First-principles data

MgMoO4 (C2/c, monoclinic), 2D sheet, 1-layer-thick film
functional: HSE06+D3
mean NN distance: 1.825 Å
vertical distance between the top and bottom atoms: 4.383 Å
a-axis lattice constant: 4.812 Å
lattice parameter b: 4.857 Å